Simulation summary

formula & space group & theory & remark & magnetic moment [Bohr magnetons per atom] \\
\hline
ZrTi2C & P2/m & r2SCAN meta-GGA & - & 0.00 \\
rhombohedral Ti2TaVN6 & R3, no. 146 & r2SCAN meta-GGA & - & 0.00 \\
trigonal TiO2 & P3121, no. 152 & r2SCAN meta-GGA & - & 0.00 \\
YIn3O6 & P2/c & r2SCAN meta-GGA & - & 0.00 \\
triclinic WAsO4 & P-1, no. 2 & r2SCAN+rVV10 & - & 0.00 \\
monoclinic Tc4Os3Al & C2/m, no. 12 & r2SCAN meta-GGA & - & 0.00 \\
trigonal NbCr2C2 & P-3m1, no. 164 & r2SCAN meta-GGA & - & 0.00 \\
cubic FeNi7 & Fm-3m, no. 225 & r2SCAN meta-GGA & - & 1.00 \\
orthorhombic Co4Sn5 & Cmcm, no. 63 & r2SCAN meta-GGA & the magnetic order is undecided & 0.00 \\
monoclinic CuBiSb2 & C2/m, no. 12 & r2SCAN+rVV10 & - & 0.00 \\
trigonal InGeTe3 & P-31m, no. 162 & r2SCAN+rVV10 & - & 0.00 \\
rhombohedral Cu2Ga5O2N & R3m, no. 160 & r2SCAN meta-GGA & - & 0.00 \\
orthorhombic MnAl2BO6 & Pnma, no. 62 & HSE06 hybrid DFT & - & 0.00 \\
LiTl3Lu2Cd3Zn3Mn2S13 & P3m1 & r2SCAN meta-GGA & - & 0.00 \\
orthorhombic LaYC2 & Pmn21, no. 31 & r2SCAN meta-GGA & the magnetic order is undecided & 0.03 \\
monoclinic Ga2TeF4 & Pc, no. 7 & r2SCAN+rVV10 & - & 0.00 \\
orthorhombic ordered Sr0.5Ca0.5GeO3 & Pmn21, no. 31 & r2SCANh & - & 0.00 \\
monoclinic AgZnBSe3 & Pc, no. 7 & r2SCAN+rVV10 & - & 0.00 \\
Ca2Mn2P3H & Cmcm & r2SCAN meta-GGA & - & 0.00 \\
MnAlSi2 & P42/mnm & r2SCAN meta-GGA & - & 0.00 \\
CaVO3 & P21/c & r2SCAN+U & - & 0.20 \\
tetragonal Li6Cu5AuAs2OCl2 & P4/mmm, no. 123 & SCAN & - & 0.00 \\
orthorhombic MgAl2S4 & Pna21, no. 33 & r2SCANh & - & 0.00 \\
monoclinic NiAl2O3(O2) & P21/c, no. 14 & r2SCAN+U & - & 0.00 \\
monoclinic SO & P21, no. 4 & r2SCAN+rVV10 & - & 0.00 \\
monoclinic PtSn3O5 & P2/c, no. 13 & r2SCAN+rVV10 & - & 0.00 \\
monoclinic Ta4Si & C2/m, no. 12 & r2SCAN meta-GGA & - & 0.00 \\
orthorhombic Bi2WO5(O2) & Pca21, no. 29 & r2SCAN+rVV10 & - & 0.00 \\
Hf3MoN6 & R3 & r2SCAN meta-GGA & - & 0.00 \\
strontianite (SrCO3) & Pnma, no. 62 & r2SCAN meta-GGA & - & 0.00 \\
orthorhombic Mn2Rh2S5 & Cmcm, no. 63 & r2SCAN+rVV10 & - & 0.00 \\
tetragonal Mn2GeO4 & I-42d, no. 122 & r2SCAN meta-GGA & - & 0.00 \\